Simulation summary

- Bi1 Br1 Mg1 O2 [Amm2]: r²SCAN+rVV10 cell volume per atom 18.1 Å³/atom
- Li2NiFeO4 [P-1]: r2SCAN cell volume per atom 8.7 Å³/atom
- CaZn2N2 [Ibca]: r2SCAN crystallographic density D_x 4.79 g/cm3, signed distance to the hull of all other phases (positive above) 189 meV/atom, cohesive energy of the solid 3.28 eV atom⁻¹
- K2CrOF5 [Cmcm]: r²SCAN+U crystallographic density D_x 2.97 g/cm3, signed distance to the hull of all other phases (positive above) 36 meV/atom
- Cr4 Cu1 Fe1 Se8 [F-43m]: r²SCAN linear response linear-response magnon bandwidth W 109 meV, θ_CW (linear response) -206 K, magnon stiffness (linear response) 275 meV Å², mean-field T_C from linear-response exchange parameters 424 K
- tetragonal WO3 [P4/ncc]: r2SCAN crystallographic density D_x 7.11 g/cm3, signed distance to the hull of all other phases (positive above) 5 meV/atom, cohesive energy of the solid 6.43 eV atom⁻¹ [experiment: WO3 (P21/c): density 7.16 g/cm³ (specific gravity), cohesive energy 2439.8 kJ/mol, or 6.3217 eV per atom (enthalpy of atomisation at 298.15 K)]
- Cl9 Cs3 Mg1 Mn2 [R3m]: r²SCAN+U+rVV10 spin polarisation of the current along its most favourable direction 0.0 %, maximal altermagnetic spin-splitting energy 0.00 eV, average altermagnetic (AM) splitting of opposite-spin bands 0.000 eV
- Cr1 Si8 V3 [C222], ISPIN = 1: r2SCAN theoretical energy band gap 0.00 eV
- spinel MnSc₂S₄: r²SCAN+rVV10 average discharge voltage to a 0.05 V cutoff vs. Li metal 0.62 V, Li storage capacity down to 0.05 V 785 mAh/g, volume change on Li uptake down to 0.05 V 66 %
- As4 Cd3 Li6 [R3m]: r2SCAN cell volume per atom 18.8 Å³/atom
- La1 Mo6 S2 Se6 [R-3]: PBE theoretical energy band gap 0.00 eV
- KAg2PS4 [I-42m]: r²SCAN, on the structure from r²SCAN+rVV10 r2SCAN electronic dielectric constant ε_∞ 5.47
- As1 Li1 Yb1 [P-62m]: r²SCAN+rVV10 formation energy from the elements -1.22 eV atom⁻¹
- As2 Ca1 In2 [P6₃/mmc]: HSE06 theoretical energy band gap 0.56 eV
- LiPt2Be [Fm-3m]: r2SCAN formation energy from the elements -0.72 eV atom⁻¹
- Cl1 O2 Tl1 [P-42₁m]: r²SCAN+rVV10 cell volume per atom 17.8 Å³/atom